At the harmonic transition-state theory on rev-vdW-DF2 level, Al(CH3)3* → Al(CH3)2* + CH3* on Mo(321) precovered with 7.2 Cl atoms/nm² (1.11 nm² cell) (remark: this method missed its lab check on clean surfaces' barriers; an adsorbed state may be short-lived; the layer rearranges into a higher form than its reference, and a lower one may exist; may be too fast, as any rise to the separated fragments isn't counted) shows a log10 of the forward rate constant in s⁻¹ (200 °C) of 12.9, a log10 of the forward rate constant in s⁻¹ (300 °C) of 13.1 and a log10 of the forward rate constant in s⁻¹ (400 °C) of 13.1.
According to rev-vdW-DF2, the reaction TiCp2* → Ti(Cp)* + (Cp)* on N/Ti-terminated TiN(100) (remark: this method puts whole depositions too far uphill) has a reaction energy (each species adsorbed separately) of 0.36 eV.
At the HSE06 on r2SCAN geometries level, a Ga atom (bonded to 5 O at 1.92 to 1.95 Å) in amorphous multicomponent oxide with In, Ga and Zn cations in a mole ratio of 3:2:1 (defect-free, quenched sample 3) (remark: such values missed their lab check; a learned potential made the glass) shows a quadrupole coupling C_Q of ⁷¹Ga of 13.2 MHz.
At the rev-vdW-DF2 on r2SCAN+rVV10 geometries level, one Sc atom on free-standing monolayer GaSe with one Se vacancy in the upper face (remark: the same calculation in r2SCAN+rVV10 missed its lab check; a lower state that displaces an atom of the sheet isn't counted) shows a binding energy (at its deepest site, against the free atom, positive if bound) of 3.71 eV and an energy relative to an adatom on the pristine sheet (at its deepest site) of -1.16 eV.
At the r²SCAN level, an H interstitial near the interface of fully strained Al0.25Ga0.75As on GaAs(001) (7.0 Å into the GaAs from interface 2, bonded to 1 As + 1 Ga at charge +1, bonded to 1 Ga at charge -1, Fermi level at the VBM of GaAs, against H2 molecules) (remark: one site in one model; not checked against measurements) shows a formation energy (charge +1) of 0.99 eV and a formation energy (charge 0) of 1.94 eV.
According to HSE06-D3(BJ)//r2SCAN+rVV10, the reaction O-AlMeCl* + OH → O-AlCl(CH2)* + H2O (hydrogen abstraction by a radical; following O-H* + AlMe2Cl → O-AlMeCl* + CH4; the grafted Al is bonded to one O and one OH of the surface) on SiO2(101) (α-cristobalite, 4.9 single silanols/nm²) (1.63 nm² cell) (remark: not checked against measurements) has a reaction energy (from the separated reactants to the separated products) of -0.74 eV, a reaction energy (from the separated reactants to the adsorbed products, before desorption) of -1.11 eV and a desorption energy of the gaseous product of 0.37 eV.
At the r²SCAN level, an O atom (bonded to 3 Ga; 3.46 Å from the defect) at interstitial H (charge +1; as a hydroxyl; nearest metals Ga at 2.4 Å, Ga at 2.5 Å, Ga at 3.0 Å, Ga at 3.1 Å and Ga at 3.2 Å) in amorphous Ga2O3 (remark: such values missed their lab check; a learned potential made the glass) shows a quadrupole coupling C_Q of ¹⁷O of 4.97 MHz and a field-gradient asymmetry η of 0.28.
At the ωB97M-V//ωB97X-D3(BJ) level, the gas-phase ligand exchange MoCp2Cl2 + Si2H6 → MoHCp2Cl + SiH3SiH2Cl (remark: not checked against measurements) shows a reaction enthalpy at 298 K of -38.6 kJ/mol, a Gibbs energy of reaction at 100 °C and 1 bar of -40.8 kJ/mol, a Gibbs energy of reaction at 200 °C and 1 bar of -41.2 kJ/mol, a Gibbs energy of reaction at 300 °C and 1 bar of -41.4 kJ/mol and a Gibbs energy of reaction at 400 °C and 1 bar of -41.7 kJ/mol.
According to HISS, a defect pair of nitrogen at the oxygen position and nitrogen at the oxygen position (NO–NO) in m-HfO2 (on the O site with 4 Hf neighbours at a mean 2.20 Å and the O site with 4 Hf neighbours at a mean 2.20 Å, net spin 0 μB at charge 0 and 1 μB at charge -1, in a metastable form at charge 0) (remark: one charge is never the lowest (negative U)) has a mass-weighted displacement ΔQ between the charge states (0/-1) of 4.79 amu^½ Å and a largest displacement of an atom between the charge states (0/-1) of 0.44 Å.
At the r2SCAN+rVV10 level, an F atom (bonded to Si; the lower in binding energy of 2 such) of intact adsorbed SiF4 on bare (0001) β-Si3N4 (coverage 0.67 per nm²) (remark: the surface is metastable, as it has a lower form; partly dissociated, with a bond stretched by over 18%; at best metastable, as a reacted form is lower) shows a bond length F-Si of 1.56 Å and a height above the adsorbate-free surface's top heavy atom of 2.6 Å.
According to HSE06 on r2SCAN geometries, Cl-doped cubic ZnS (F-43m) with 6.25% of the S sites substituted (1.6×10²¹ cm⁻³) (periodic array of neutral dopants, at the undoped r2SCAN lattice, no spin-orbit coupling) (remark: not checked against measurements) has a Fermi level above the conduction band edge (undoped host with as many electrons in rigid bands) of 1.219 eV and a density of states at the Fermi level (undoped host with as many electrons in rigid bands) of 6.5e+21 per eV per cm³.
At the PBEsol level, Mn substituting for Al at the Σ9 (221)[1-10] symmetric tilt grain boundary in CsCl-type RuAl (one solute atom per 0.80 nm²) (remark: not checked against measurements; the fracture surfaces are metastable) shows a Rice-Wang change in the work of separation per solute atom (negative if embrittling) (solute at its most stable site on either fracture surface) of -0.07 eV.